Calculated properties

r2SCAN-D4/SMD//B3LYP-D4 with no outer waters gives [Mo(H₂O)₆]³⁺(aq) + C₆H₅O₇³⁻(aq) ⇌ [Mo(C₆H₅O₇)(H₂O)₃](aq) + 3 H₂O (ligand, in any protonation state: citrate) (remark: the same calculation in ωB97M-V/SMD missed its lab check; the method's mean absolute error on like measurements is 10.1 log units) a log₁₀ K_bind (25 °C) of 37.7. RPBE-D3//r2SCAN+rVV10 gives C5H5N/bare GaP(110) (molecularly adsorbed at 0.80 per nm²) (remark: the same calculation in r2SCAN+rVV10 missed its lab check) an electronic adsorption energy ΔE_ads, exothermic negative of -1.14 eV. DD-PBE0 on HSE06 geometries gives Ga on As's site next to Ga on As's site in zinc-blende GaAs (F-43m) (charge -1, spin 1/2, about C1 symmetry, nucleus: Ga with 3 As at 2.45 to 2.53 Å and 1 Ga at 2.54 Å, 2.54 Å from the atom with the most spin) (remark: sensitive to the k-mesh) a N↑ − N↓ in the atom's Voronoi cell of 0.039 electrons. PBEsol ΔSCF on r2SCAN+rVV10 geometries gives a C atom (in C9H24N3Zr; bonded to 2 H, N and C; one of 3 alike) of the adsorbed product of the step N-H* + Zr(NEtMe)4 → N-Zr(NEtMe)3* + HNEtMe on β-Si₃N₄(0001) (6.0 NH₂/nm², 6.0 NH/nm²) (areal coverage of 0.67 per square nanometer) (remark: not checked against measurements; the product may have lower forms) a ΔE_B C 1s (ref. C bonded to 2 H, N and C in gaseous TEMAZ) of -1.35 eV. LAK on r2SCAN geometries predicts that InP (F-43m) with As on 1.56% of the P sites (3.1×10²⁰ cm⁻³) (periodic array of neutral dopants, at the undoped r2SCAN+rVV10 lattice, no spin-orbit coupling) (remark: not checked against measurements) has a number of free charge carriers in the host bands per impurity atom of 0.00. r2SCAN meta-GGA gives an O atom (bonded to 1 In, 1 Ga and 2 Zn; 3.08 Å from the defect) at an O vacancy with one H 3.7 Å away (charge -1; as H on metal; the missing O was bonded to 4 In; the metals nearest to the vacant site are Ga at 1.7 Å, In at 1.7 Å, In at 1.8 Å, In at 3.2 Å and Zn at 3.6 Å) in amorphous indium gallium zinc oxide with an atomic ratio of In:Ga:Zn = 4:1:1 (remark: not checked against measurements; a learned potential made the glass; it may ionize in a larger cell; metals trap two of the electrons, and in HSE06 such forms are almost never as stable as charge +1; without the cell's charged background, about 0.2 eV higher per unit of positive charge; with the core hole its sign may differ) an O 1s binding energy shift without final-state effects, relative to the O average in the defect-free film of 0.04 eV and an O 1s BE shift (initial state only, same atom, defective minus pristine) of 0.08 eV. r2SCAN+rVV10 predicts that a surface O atom (bonded to Hf, and to C of the adsorbate; accepting an H bond from O; 0.2 Å above the adsorbate-free surface's top heavy atom) beside reacted hexafluorobutadiene (split into F (on Hf) and C4F5 (on O)) on (-111) face of monoclinic-phase HfO₂ hydroxylated to 2.3 terminal and 2.3 bridging OH nm⁻² with 2.3 coadsorbed H₂O nm⁻² (areal coverage of 0.76 per square nanometer) (remark: other products may be lower) has a r(O-Hf) of 2.17 Å, a d(O–C_ads) of 1.27 Å and a d(H···A) of the H-bond accepted from O of 2.00 Å. RPBE ΔSCF on r2SCAN+rVV10 geometries predicts that a C atom (bonded to 3 H and N; one of 8 alike) of intact adsorbed Zr(NMe2)4 on bare W(110) slab (areal coverage of 0.88 per square nanometer) (remark: its lab check passed, but had no case like this; at best metastable, as a reacted form is lower) has a C 1s core-level binding energy relative to E_F (calibrated against one experimental peak) of 285.49 eV.